Q: What does LDA give for wurtzite GaN with Lu on 8.33% of the cation sites ((0001) film at 0% biaxial strain, one quasi-random Ga44Lu4N48 cell) (remark: not checked against measurements)?
A: The clamped static relative permittivity perpendicular to the c axis is 10.01 and the clamped static relative permittivity along the c axis is 11.28.

Q: What does r²SCAN give for wurtzite ZnO with Sr on 25% of the cation sites (stress-free, one quasi-random Zn36Sr12O48 cell) (remark: not checked against measurements)?
A: The clamped static relative permittivity perpendicular to the c axis is 9.65 and the clamped static relative permittivity along the c axis is 11.12.

Q: What does LDA give for wurtzite GaN with Zn on 8.33% of the cation sites and Ti on 8.33% of the cation sites ((0001) film at 0% biaxial strain, one quasi-random Ga40Zn4Ti4N48 cell) (remark: not checked against measurements)?
A: The clamped static relative permittivity perpendicular to the c axis is 10.71 and the clamped static relative permittivity along the c axis is 12.62.

Task: estimate the r²SCAN+rVV10 result for Sc-doped wurtzite AlN with Sc on 33.3% of cation sites (unstressed, disorder represented by a single Al<sub>32</sub>Sc<sub>16</sub>N<sub>48</sub> quasirandom cell).
Answer: clamped static relative permittivity perpendicular to the c axis 9.41 and clamped static relative permittivity along the c axis 12.93

Task: estimate the r²SCAN result for wurtzite AlN with Zn on 16.7% of the cation sites and Ge on 16.7% of the cation sites (stress-free, one quasi-random Al32Zn8Ge8N48 cell).
Answer: clamped static relative permittivity perpendicular to the c axis 8.74 and clamped static relative permittivity along the c axis 9.87

Q: What does HSE06 give for La-doped wurtzite AlN with La on 25% of cation sites (unstressed, disorder represented by a single Al<sub>36</sub>La<sub>12</sub>N<sub>48</sub> quasirandom cell)?
A: The clamped static relative permittivity perpendicular to the c axis is 12.86 and the clamped static relative permittivity along the c axis is 14.88.

Q: What does HSE06 give for lanthanum-doped wurtzite AlN, 8.33% of cation sites, column-ordered along the c direction (Al<sub>44</sub>La<sub>4</sub>N<sub>48</sub> cell at its equilibrium lattice parameters)?
A: The clamped static relative permittivity perpendicular to the c axis is 9.42 and the clamped static relative permittivity along the c axis is 10.17.

Q: What does r²SCAN give for wurtzite GaN with 25% Be and 25% Si on the cation sublattice (unstressed, disorder represented by a single Ga<sub>24</sub>Be<sub>12</sub>Si<sub>12</sub>N<sub>48</sub> quasirandom cell) (remark: not checked against measurements)?
A: The clamped static relative permittivity perpendicular to the c axis is 9.99 and the clamped static relative permittivity along the c axis is 10.81.

Q: What does LDA give for wurtzite-type GaN (fully relaxed cell)?
A: The clamped static relative permittivity perpendicular to the c axis is 9.71 and the clamped static relative permittivity along the c axis is 10.70.

Task: estimate the r²SCAN+rVV10 result for wurtzite GaN with Y on 4.17% of the cation sites (stress-free, one quasi-random Ga46Y2N48 cell) (remark: not checked against measurements).
Answer: clamped static relative permittivity perpendicular to the c axis 9.84 and clamped static relative permittivity along the c axis 10.96

Task: estimate the LDA result for wurtzite GaN with 4.17% Zn and 2.08% Nb on the cation sublattice (unstressed, disorder represented by a single Ga<sub>45</sub>Zn<sub>2</sub>NbN<sub>48</sub> quasirandom cell) (remark: not checked against measurements).
Answer: clamped static relative permittivity perpendicular to the c axis 10.16 and clamped static relative permittivity along the c axis 11.39

Q: What does r²SCAN give for wurtzite AlN with 8.33% Sr and 8.33% Ti on the cation sublattice (unstressed, disorder represented by a single Al<sub>40</sub>Sr<sub>4</sub>Ti<sub>4</sub>N<sub>48</sub> quasirandom cell)?
A: The clamped static relative permittivity perpendicular to the c axis is 9.42 and the clamped static relative permittivity along the c axis is 12.09.

Q: What does PBEsol give for La-doped wurtzite GaN with La on 33.3% of cation sites ((0001) epitaxial film, +1% biaxial strain, alloy modeled by one Ga<sub>32</sub>La<sub>16</sub>N<sub>48</sub> SQS) (remark: not checked against measurements)?
A: The clamped static relative permittivity perpendicular to the c axis is 17.99 and the clamped static relative permittivity along the c axis is 21.99.

Task: estimate the LDA result for Ca-doped wurtzite ZnO with Ca on 8.33% of cation sites ((0001) epitaxial film, 0% biaxial strain, alloy modeled by one Zn<sub>44</sub>Ca<sub>4</sub>O<sub>48</sub> SQS) (remark: not checked against measurements).
Answer: clamped static relative permittivity perpendicular to the c axis 9.00 and clamped static relative permittivity along the c axis 10.04

Task: estimate the PBEsol result for Y-doped wurtzite AlN with Y on 8.33% of cation sites (unstressed, disorder represented by a single Al<sub>44</sub>Y<sub>4</sub>N<sub>48</sub> quasirandom cell).
Answer: clamped static relative permittivity perpendicular to the c axis 8.97 and clamped static relative permittivity along the c axis 10.96

Task: estimate the LDA result for wurtzite GaN with La on 16.7% of the cation sites ((0001) film at +2% biaxial strain, one quasi-random Ga40La8N48 cell) (remark: not checked against measurements).
Answer: clamped static relative permittivity perpendicular to the c axis 13.65 and clamped static relative permittivity along the c axis 15.25

Task: estimate the r²SCAN result for wurtzite GaN with 25% Zn and 8.33% W on the cation sublattice (unstressed, disorder represented by a single Ga<sub>32</sub>Zn<sub>12</sub>W<sub>4</sub>N<sub>48</sub> quasirandom cell) (remark: not checked against measurements; the gap is narrow, which makes responses unsure).
Answer: clamped static relative permittivity perpendicular to the c axis 12.32 and clamped static relative permittivity along the c axis 13.43

Q: What does r²SCAN give for wurtzite-type ZnO ((0001) film, equibiaxial strain +1% (tensile positive)) (remark: not checked against measurements)?
A: The clamped static relative permittivity perpendicular to the c axis is 9.00 and the clamped static relative permittivity along the c axis is 9.89.

Q: What does r²SCAN give for Gd-doped wurtzite AlN with Gd on 8.33% of cation sites (unstressed, disorder represented by a single Al<sub>44</sub>Gd<sub>4</sub>N<sub>48</sub> quasirandom cell)?
A: The clamped static relative permittivity perpendicular to the c axis is 8.59 and the clamped static relative permittivity along the c axis is 10.33.

Q: What does PBEsol give for wurtzite GaN with 16.7% Ca and 16.7% Si on the cation sublattice (unstressed, disorder represented by a single Ga<sub>32</sub>Ca<sub>8</sub>Si<sub>8</sub>N<sub>48</sub> quasirandom cell) (remark: not checked against measurements)?
A: The clamped static relative permittivity perpendicular to the c axis is 11.31 and the clamped static relative permittivity along the c axis is 12.59.

Q: What does r²SCAN give for wurtzite Al0.75Sc0.25N with Mg on 2.08% of the cation sites and Zr on 2.08% of the cation sites (stress-free, one quasi-random Al34Sc12ZrMgN48 cell)?
A: The clamped static relative permittivity perpendicular to the c axis is 9.28 and the clamped static relative permittivity along the c axis is 12.34.

Q: What does r²SCAN give for Y-doped wurtzite Al<sub>0.75</sub>Sc<sub>0.25</sub>N with Y on 8.33% of cation sites ((0001) epitaxial film, +3% biaxial strain, alloy modeled by one Al<sub>32</sub>Sc<sub>12</sub>Y<sub>4</sub>N<sub>48</sub> SQS) (remark: not checked against measurements)?
A: The clamped static relative permittivity perpendicular to the c axis is 10.31 and the clamped static relative permittivity along the c axis is 15.81.

Task: estimate the HSE06 result for wurtzite AlN with B on 8.33% of the cation sites and Gd on 8.33% of the cation sites (stress-free, one quasi-random Al40B4Gd4N48 cell).
Answer: clamped static relative permittivity perpendicular to the c axis 9.28 and clamped static relative permittivity along the c axis 10.72

Task: estimate the r²SCAN+rVV10 result for wurtzite Al<sub>0.67</sub>Sc<sub>0.33</sub>N alloyed with Si at 8.33% of the metal sites and C at 8.33% of the non-metal sites (unstressed, disorder represented by a single Al<sub>28</sub>Sc<sub>16</sub>Si<sub>4</sub>C<sub>4</sub>N<sub>44</sub> quasirandom cell).
Answer: clamped static relative permittivity perpendicular to the c axis 9.94 and clamped static relative permittivity along the c axis 14.56

Q: What does PBEsol give for wurtzite AlN with 25% Sr and 25% Ti on the cation sublattice (unstressed, disorder represented by a single Al<sub>24</sub>Sr<sub>12</sub>Ti<sub>12</sub>N<sub>48</sub> quasirandom cell)?
A: The clamped static relative permittivity perpendicular to the c axis is 12.96 and the clamped static relative permittivity along the c axis is 16.12.

Task: estimate the LDA result for Be-doped wurtzite ZnO with Be on 25% of cation sites ((0001) epitaxial film, +2% biaxial strain, alloy modeled by one Zn<sub>36</sub>Be<sub>12</sub>O<sub>48</sub> SQS) (remark: not checked against measurements).
Answer: clamped static relative permittivity perpendicular to the c axis 9.28 and clamped static relative permittivity along the c axis 10.10

Task: estimate the r²SCAN+rVV10 result for Gd-doped wurtzite Al<sub>0.83</sub>Sc<sub>0.17</sub>N with Gd on 12.5% of cation sites (unstressed, disorder represented by a single Al<sub>34</sub>Sc<sub>8</sub>Gd<sub>6</sub>N<sub>48</sub> quasirandom cell).
Answer: clamped static relative permittivity perpendicular to the c axis 9.78 and clamped static relative permittivity along the c axis 12.90

Task: estimate the r²SCAN+rVV10 result for wurtzite AlN with 8.33% Be and 8.33% Ge on the cation sublattice (unstressed, disorder represented by a single Al<sub>40</sub>Be<sub>4</sub>Ge<sub>4</sub>N<sub>48</sub> quasirandom cell).
Answer: clamped static relative permittivity perpendicular to the c axis 8.24 and clamped static relative permittivity along the c axis 9.74

Task: estimate the r²SCAN result for wurtzite GaN with Sc on 8.33% of the cation sites ((0001) film at +1% biaxial strain, one quasi-random Ga44Sc4N48 cell) (remark: not checked against measurements).
Answer: clamped static relative permittivity perpendicular to the c axis 10.19 and clamped static relative permittivity along the c axis 11.41

Q: What does PBEsol give for Yb-doped wurtzite AlN with Yb on 8.33% of cation sites (unstressed, disorder represented by a single Al<sub>44</sub>Yb<sub>4</sub>N<sub>48</sub> quasirandom cell)?
A: The clamped static relative permittivity perpendicular to the c axis is 8.74 and the clamped static relative permittivity along the c axis is 10.68.

Task: estimate the HSE06 result for wurtzite AlN with Mg on 25% of the cation sites and Ta on 12.5% of the cation sites (stress-free, one quasi-random Al30Mg12Ta6N48 cell).
Answer: clamped static relative permittivity perpendicular to the c axis 8.80 and clamped static relative permittivity along the c axis 11.16

Q: What does PBEsol give for wurtzite AlN with La on 25% of the cation sites, with the dopants filling whole columns along c (stress-free, Al36La12N48 cell)?
A: The clamped static relative permittivity perpendicular to the c axis is 14.45 and the clamped static relative permittivity along the c axis is 15.09.